Crystal & Symmetry & Case & Method & Remark & Lattice thermal conductivity at 300 K (1e21 defects/cm³) [W/(m K)] \\
\hline
3C-SiC & F-43m & Co on C's site, charge +1, Co relaxed off the site, like an interstitial beside a vacancy, no free-carrier scattering & PBEsol (partly with r²SCAN force constants) + T-matrix and Boltzmann transport & the same calculation in r2SCAN missed its lab check on dopants that give free carriers; the defect's scattering is probably a little low; may not be converged in the phonon mesh; rough, as it's largely extrapolated to long waves; from a small supercell, whose images affect the defect strongly; rough, as a distortion around the defect is nearly unstable & 32.1 \\